First-principles data

Formula	Space group	Case	Theory	Remark	Result	measured
SiO2	P1	+1% uniaxial strain along [100]	PBEsol	doubtful: it relaxed to a cell whose proportions differ from the given one's by over 8%	conduction-band effective mass 0.59 m_0	SiO2 (amorphous): electron mass = 0.5 m_e (film, tunnelling effective mass, thermally grown thin oxide, Fowler-Nordheim tunnelling)
GeCPb6	Cmm2, #35	-	HSE06	-	calculated band gap 0.0 eV	-